Calculated properties

Crystal  Symmetry  System  Functional  Remark  Result
(110) facet of NiAl, Al/Ni-terminated, with adsorbed AlCl  -  in-plane cell area 0.94 nm²  rev-vdW-DF2  not checked against measurements; lies above a mixture of thinner and denser layers in rev-vdW-DF2  mean adsorption energy per adsorbate (negative if bound) (3.2 per nm²) -2.37 eV; mean adsorption energy per adsorbate (negative if bound) (4.3 per nm²) -2.39 eV; mean adsorption energy per adsorbate (negative if bound) (5.3 per nm²) -2.41 eV
t-Hf₀.₅Zr₀.₅O₂ (101) slab in vacuum (P42/nmc, 6 cation layers)  -  orientation given in the axes of a 3.6 × 3.6 × 5.2 Å cell, Hf planes alternating with Zr planes, 2 H₂O per surface, in-plane cell area 45 Å²  r2SCAN on r2SCAN+rVV10 geometries  the same calculation in r2SCAN+rVV10 missed its lab check  surface energy (mean of both faces, relative to the crystal and free H2O at 0 K) 0.27 J/m²; energy change from the bare film (per H2O taken up, negative if favorable) -1.419 eV
alpha-Al₂O₃  R-3c  defect pair of a N dopant on an O site and a N dopant on an O site, charge +1, spin 1/2, about C1 symmetry, nucleus: Al with 5 O at 1.85 to 1.97 Å and 1 N at 2.04 Å, 2.04 Å from the atom with the most spin  HSE  -  quadrupole coupling eQVzz/h of ²⁷Al 3.04 MHz; field-gradient asymmetry η 0.67; net spin on the atom (in its Voronoi cell) 0.003 electrons; net s spin on the atom (in its PAW sphere) -0.001 electrons; net p spin on the atom (in its PAW sphere) -0.001 electrons; net d spin on the atom (in its PAW sphere) 0.002 electrons
wurtzite InN  P63mc  interstitial Fe, with the pure elements as reservoirs  r2SCAN with HSE06 band edges  an unsure finite-size correction; a lower state may be missing; not checked against measurements  formation energy with Fermi level in mid gap 0.55 eV; most stable charge with Fermi level in mid gap 2 e